Calculated properties

| Crystal | Symmetry | Theory | Energy of mixing from Cu2CdSiSe2Te2 and Ag2CdSiSe2Te2 in the C2 structure [meV/atom] |
|---|---|---|---|
| triclinic Ag1 Cd1 Cu1 Se2 Si1 Te2 | #1 | DFT-LDA | -0.365 |